With DFT-r2SCAN, we obtain for ThGeSe (I4/mmm) a lattice constant a of 4.062 Å, a lattice constant c of 17.63 Å, a density of 8.758 g/cm³, a mean distance to the nearest neighbour of 2.982 Å, a shortest distance from Th to its first shell of neighbours of 3.036 Å and a longest distance from Th to its first shell of neighbours of 3.160 Å. Experiment gives ThGeSe (P4/nmm) a density of 8.91 g/cm³ (from X-ray cell).